Calculated properties

HSE06 run on MgSc5Ni3Au3 (Imm2), using the MgSc5Cu3Ni3 cell parameters finished: DOS within ~0.4 eV of E_F = 0.460 states/eV per atom
HSE06 run on Ba2CuH6 (I4/mmm) (remark: doubtful: it includes the strain energy of another functional's geometry) finished: enthalpy of formation = -0.33 eV/atom
DD-RSH-CAM run on Ba2GaO3Br (P4/nmm), using the Ba2InO3Br cell parameters finished: computed E_gap = 3.79 eV
PBEsol run on LiZrNiIn (P4/nmm) finished: bulk modulus K = 83 GPa
LDA run on Rh3Ni3Ru2Al8 (P4/mmm), ordering with P4/mmm symmetry, 50% of pairs unlike finished: DOS within ~0.4 eV of E_F = 0.349 states/eV per atom
DD-PBE0 run on K2NaHfOF5 (I4mm) finished: computed E_gap = 9.13 eV
BEEF-vdW run on HfCoPdIn (P-43m) finished: spin polarization near E_F = -7.78 %
PBEsol run on CuNb (Pm-3m) (remark: without LO-TO splitting) finished: ω_max(Γ) = 163 cm⁻¹
r2SCAN run on Mn4GaPb3 (R3), using the Mn4GaGe3 cell parameters finished: magnetic moment = 1.24 Bohr magnetons per atom
PET-OMat-S (machine-learned potential) run on Hf2Mn3Co (R-3m) finished: bulk modulus K = 168 GPa
HSE12s run on YNbSe4 (I41/a), P = 6 GPa finished: computed smallest direct gap = 0.974 eV
PBEsol run on Cs2Rb2AgAuP2 (C2), shear strain of +3.6% between the [010] and [100] directions finished: hole effective mass (harmonic mean over directions) = 1.787 mₑ, strain energy E_s = 0.422 meV atom⁻¹, shear stress = 0.116 GPa
v2-sregTM run on H6VO3F3 (R3m), P = 3 GPa (remark: doubtful) finished: electron effective mass = 8.18 mₑ
PET-OMAD-S (machine-learned potential) run on BiGaTe3 (R3m) finished: average volume per atom = 28.8 Å3/atom
PBEsol run on Hf2Co4MgZn (Amm2) finished: calculated density = 10.52 g/cm^3, average distance from each atom to its closest neighbor = 2.545 Å, lattice constant a = 4.272 Å, b = 5.926 Å, lattice parameter c = 8.515 Å, average distance from the Hf site to its 14 nearest neighbors = 2.780 Å
HSE06 run on molybdenum mononitride (MoN) (Pnma) (remark: doubtful: it includes the strain energy of another functional's geometry) finished: energy relative to the P63/mmc phase = -22.51 meV atom⁻¹